Calculated properties

According to BEEF-vdW on rev-vdW-DF2 geometries, an ordered monolayer of the alkyne C20H38 (Si-H* + R-C≡CH → Si-CH=CHR*, R = octadecyl) on Si(111):H (1 H per topmost Si) (3.13 molecules/nm², 2 per cell) (remark: not checked against measurements) has a reaction energy per molecule (from the uncoated surface and the gas, negative if favourable) of -2.99 eV. According to optB88-vdW on rev-vdW-DF2 geometries, an ordered monolayer of the alkyne C14H26 (R-C≡CH → RCC* + ½ H2, R = dodecyl) on bare Cu(111) (4.55 molecules per nm², 1 per cell) (remark: not checked against measurements) has a reaction energy per molecule (from the uncoated surface and the gas, negative if favourable) of -2.01 eV. At the BEEF-vdW on rev-vdW-DF2 geometries level, an ordered monolayer of the carboxylic acid C9H18O2 (R-COOH → RCOO* + H*, R = octyl, H* on a surface anion) on clean Cu2O(111) surface (3.23 molecules/nm², 1 per cell) (remark: not checked against measurements; a non-stoichiometric surface may be more stable; protons moved, so the layer isn't quite the equation's product; includes a rearrangement of the surface) shows a reaction energy per molecule (from the uncoated surface and the gas, negative if favourable) of -1.85 eV. According to BEEF-vdW on rev-vdW-DF2 geometries, an ordered monolayer of the carboxylic acid C11H5F17O2 (R-COOH → RCOO* + ½ H2, R = 1H,1H,2H,2H-perfluorodecyl) on clean TiN(100) surface (3.74 molecules/nm², 2 per cell) (remark: not checked against measurements) has a reaction energy per molecule (from the uncoated surface and the gas, negative if favourable) of -2.80 eV and a work function of the uncoated surface of 3.16 eV. According to r2SCAN+rVV10 on rev-vdW-DF2 geometries, an ordered monolayer of the thiol C18H38S (R-SH → RS* + ½ H2, R = octadecyl) on bare Ag(111) (4.63 molecules per nm², 1 per cell) (remark: not checked against measurements; without the metal adatoms that real thiolates bind) has a reaction energy per molecule (from the uncoated surface and the gas, negative if favourable) of -2.33 eV. At the r2SCAN+rVV10 on rev-vdW-DF2 geometries level, an ordered monolayer of the thiol C11H24S (R-SH → RS* + H*, R = undecyl, H* on a surface anion) on bare (101)-oriented anatase TiO2 substrate (2.58 molecules/nm², 1 per cell) (remark: not checked against measurements; protons moved, so the layer isn't quite the equation's product) shows a reaction energy per molecule (from the uncoated surface and the gas, negative if favourable) of -1.74 eV. At the BEEF-vdW on rev-vdW-DF2 geometries level, an ordered monolayer of the carboxylic acid C5H10O2 (R-COOH → RCOO* + H*, R = butyl, H* on a surface anion) on bare (-111) surface of the monoclinic polymorph of ZrO2 (2.25 molecules/nm², 1 per cell) (remark: not checked against measurements) shows a reaction energy per molecule (from the uncoated surface and the gas, negative if favourable) of -2.23 eV. At the r2SCAN+rVV10 on rev-vdW-DF2 geometries level, an ordered monolayer of the sulfonic acid C4H10O3S (R-SO3H → RSO3* + ½ H2, R = butyl) on bare W(110) surface (4.72 molecules/nm², 1 per cell) (remark: not checked against measurements) shows a reaction energy per molecule (from the uncoated surface and the gas, negative if favourable) of -3.00 eV and a work function of the uncoated surface of 5.02 eV. According to BEEF-vdW on rev-vdW-DF2 geometries, an ordered monolayer of the carboxylic acid C11H5F17O2 (R-COOH → RCOO* + H*, R = 1H,1H,2H,2H-perfluorodecyl, H* on a surface anion) on bare monoclinic WO3(001) (1.84 molecules per nm², 1 per cell) (remark: not checked against measurements; protons moved, so the layer isn't quite the equation's product) has a reaction energy per molecule (from the uncoated surface and the gas, negative if favourable) of -1.64 eV. At the rev-vdW-DF2 level, an ordered monolayer of the thiol C8H18S (R-SH → RS* + H*, R = octyl, H* on a surface anion) on bare GaN(10-10) (2.43 molecules per nm², 2 per cell) (remark: not checked against measurements) shows a reaction energy per molecule (from the uncoated surface and the gas, negative if favourable) of -3.24 eV and a reaction energy per area (from the uncoated surface and the gas, negative if favourable) of -7.9 eV/nm². At the rev-vdW-DF2 level, an ordered monolayer of the amine C12H27N (R-NH2 → RNH2*, R = dodecyl) on bare Ru(0001) surface (3.97 molecules/nm², 1 per cell) (remark: not checked against measurements) shows a reaction energy per molecule (from the uncoated surface and the gas, negative if favourable) of -2.07 eV, a reaction energy per area (from the uncoated surface and the gas, negative if favourable) of -8.2 eV/nm² and a work function of the uncoated surface of 5.34 eV. At the BEEF-vdW on rev-vdW-DF2 geometries level, an ordered monolayer of the thiol C11H25NS (R-SH → RS* + H*, R = 11-aminoundecyl, H* on a surface anion) on bare (-111) surface of the monoclinic polymorph of HfO2 (4.58 molecules/nm², 2 per cell) (remark: not checked against measurements; protons moved, so the layer isn't quite the equation's product) shows a reaction energy per molecule (from the uncoated surface and the gas, negative if favourable) of -1.34 eV. According to BEEF-vdW on rev-vdW-DF2 geometries, an ordered monolayer of the phosphonic acid C11H23O3P (R-PO(OH)2 → RPO3H* + H*, R = undec-10-enyl, H* on a surface anion) on clean alpha-Al2O3 (0001) (2.56 molecules/nm², 1 per cell) (remark: not checked against measurements; protons moved, so the layer isn't quite the equation's product; includes a rearrangement of the surface) has a reaction energy per molecule (from the uncoated surface and the gas, negative if favourable) of -4.61 eV. At the BEEF-vdW on rev-vdW-DF2 geometries level, an ordered monolayer of the sulfonic acid C4H10O3S (R-SO3H → RSO3* + ½ H2, R = butyl) on bare Co(0001) surface (3.81 molecules/nm², 1 per cell) (remark: not checked against measurements) shows a reaction energy per molecule (from the uncoated surface and the gas, negative if favourable) of -1.09 eV and a work function of the uncoated surface of 5.14 eV. According to r2SCAN+rVV10 on rev-vdW-DF2 geometries, an ordered monolayer of the carboxylic acid C13H26O2 (R-COOH → RCOO* + ½ H2, R = dodecyl) on bare Mo(110) (3.58 molecules per nm², 1 per cell) (remark: not checked against measurements; a carboxylate has bent over, and binds through its carbon too) has a reaction energy per molecule (from the uncoated surface and the gas, negative if favourable) of -3.50 eV. According to BEEF-vdW on rev-vdW-DF2 geometries, an ordered monolayer of the carboxylic acid C19H38O2 (R-COOH → RCOO* + ½ H2, R = octadecyl) on bare Ta(110) surface (5.21 molecules/nm², 2 per cell) (remark: not checked against measurements; a carboxylate has bent over, and binds through its carbon too) has a reaction energy per molecule (from the uncoated surface and the gas, negative if favourable) of -3.38 eV. According to BEEF-vdW on rev-vdW-DF2 geometries, an ordered monolayer of the thiol C4H10S (R-SH → RS* + H*, R = butyl, H* on a surface anion) on bare wurtzite ZnO(10-10) (4.47 molecules/nm², 3 per cell) (remark: not checked against measurements) has a reaction energy per molecule (from the uncoated surface and the gas, negative if favourable) of -1.76 eV. According to rev-vdW-DF2, an ordered monolayer of the thiol C8H18S (R-SH → RS* + H*, R = octyl, H* on a surface anion) on bare rutile SnO2(110) (2.33 molecules/nm², 1 per cell) (remark: not checked against measurements; sensitive to the slab's thickness) has a reaction energy per molecule (from the uncoated surface and the gas, negative if favourable) of -2.54 eV and a reaction energy per area (from the uncoated surface and the gas, negative if favourable) of -5.9 eV/nm². At the BEEF-vdW on rev-vdW-DF2 geometries level, an ordered monolayer of the silanetriol C10H7F17O3Si (O-H* + R-Si(OH)3 → O-Si(OH)2R* + H2O, R = 1H,1H,2H,2H-perfluorodecyl) on α-quartz SiO2(0001) surface with a geminal silanol density of 9.7 nm⁻² (3.25 molecules/nm², 2 per cell) (remark: not checked against measurements; the silanes aren't cross-linked) shows a reaction energy per molecule (from the uncoated surface and the gas, negative if favourable) of -0.76 eV. According to r2SCAN+rVV10 on rev-vdW-DF2 geometries, an ordered monolayer of the carboxylic acid C19H38O2 (R-COOH → RCOO* + ½ H2, R = octadecyl) on bare Ir(111) surface (3.93 molecules/nm², 1 per cell) (remark: not checked against measurements; a thicker slab probably binds a little more strongly) has a reaction energy per molecule (from the uncoated surface and the gas, negative if favourable) of -2.40 eV.